DFT results

reaction Zr(MeCp)2* + H* → Zr(MeCp)* + MeCpH* on Al-terminated D023-ZrAl3(110), MeCpH: 1-methylcyclopentadiene / rev-vdW-DF2 (remark: the saddle is only one stage's, and another may be higher; DFT didn't follow the whole path; an earlier saddle may be higher) / Zr-C distance in the transition state (breaking bond) 2.65 Å / C-H distance in the transition state (forming bond) 1.57 Å / magnitude of the transition state's imaginary frequency (rigid slab) 1079 cm-1 / net Bader charge on the adsorbate in the transition state -0.28 e / zero-point correction to the forward barrier -0.02 eV